DFT results

Bi2O2(SO4) (space group No. 15) | r2SCAN+rVV10 | net magnetic moment μ 0.00 Bohr magnetons per atom
PtBiSb (space group No. 198) | PBEsol | net magnetic moment μ 0.00 Bohr magnetons per atom
LaSnBi (space group P4/nmm) | r2SCAN+rVV10 | net magnetic moment μ 0.00 Bohr magnetons per atom
Sc4AuGa3 (space group P4/mmm) | r2SCAN+rVV10 | net magnetic moment μ 0.00 Bohr magnetons per atom
Hg3Te2Se (space group Cc) | r2SCAN | net magnetic moment μ 0.00 Bohr magnetons per atom
InGa7Sb8 (space group No. 216) | HSE06+D3 | net magnetic moment μ 0.00 Bohr magnetons per atom
Pd2Te (space group No. 36) | r2SCAN | net magnetic moment μ 0.00 Bohr magnetons per atom
Ga2SiTe (space group No. 115) | r2SCAN | net magnetic moment μ 0.00 Bohr magnetons per atom